Crystal; Case; Theory; Remark; Shortest bond from adsorbate B to surface Mo [Å]; Shortest bond from adsorbate H to surface Mo [Å]; Longest B-H bond length within the adsorbate [Å]
adsorbed BH2 on Mo(321) with preadsorbed Cl at 7.2 atoms/nm²; supercell area of 1.11 nm²; rev-vdW-DF2; the layer rearranges into a higher form than its reference, and a lower one may exist; 2.23; 1.93; 1.29